We ran GGA-PBEsol on tungsten and found that its electronic DOS in a window of about ±0.2 eV centered on the Fermi energy is 0.454 states/eV per atom, its mean carrier speed at the Fermi energy is 8.097 10⁵ m/s, its Voigt–Reuss–Hill shear modulus is 156.9 GPa, its polycrystalline Young's modulus (Hill) is 405.1 GPa, its C11 is 547.4 GPa and its C12 is 210.3 GPa. When it is measured, the shear modulus is 148 GPa (approximate, sample dependent), the Young's modulus is 407 GPa (bcc, 298 K), the C11 is 501 GPa (bcc) and the C12 is 198 GPa (bcc). We ran PBE+D3(BJ) on BiTaTe4 (P2/m, monoclinic) and found that its electronic DOS in a window of about ±0.2 eV centered on the Fermi energy is 0.279 states/eV per atom. When In2FeF4 (I4/mmm, tetragonal) is calculated with GGA-PBEsol, the electronic DOS in a window of about ±0.2 eV centered on the Fermi energy is 0.716 states/eV per atom, the near-EF spin polarization is -98.63 % and the highest spin magnetic moment among all atomic sites is 3.637 μ_B. When ScY6Li (P-6m2, hexagonal) is calculated with GGA-PBE, the electronic DOS in a window of about ±0.2 eV centered on the Fermi energy is 1.842 states/eV per atom, the Voigt–Reuss–Hill shear modulus is 15.83 GPa, the polycrystalline Young's modulus (Hill) is 41.65 GPa, the C11 is 64.26 GPa, the C12 is 29.45 GPa and the C13 is 19.93 GPa. We ran rSCAN on Nb3Ta3Al2 (Pmm2) and found that its electronic DOS in a window of about ±0.2 eV centered on the Fermi energy is 1.294 states/eV per atom. We ran r2SCAN+D3(BJ)-ATM on Y4AgHg2In (R-3m, rhombohedral) and found that its electronic DOS in a window of about ±0.2 eV centered on the Fermi energy is 0.747 states/eV per atom. When Na2CoNiO4 (P-3m1, trigonal) (+1.6% biaxial strain in the (0001) plane, other dimensions held) is calculated with GGA-PBEsol, the electronic DOS in a window of about ±0.2 eV centered on the Fermi energy is 0.356 states/eV per atom, the near-EF spin polarization is 76.35 %, the highest spin magnetic moment among all atomic sites is 0.738 μ_B, the energy relative to the unstrained structure is 5.311 meV atom⁻¹ and the ⟨σ∥⟩ (tension positive) is 5.746 GPa. When Heusler FeNi2Si (Fm-3m, cubic) is calculated with GGA-PBEsol, the electronic DOS in a window of about ±0.2 eV centered on the Fermi energy is 0.835 states/eV per atom, the mean carrier speed at the Fermi energy is 3.425 10⁵ m/s, the near-EF spin polarization is -48.13 % and the highest spin magnetic moment among all atomic sites is 2.641 μ_B.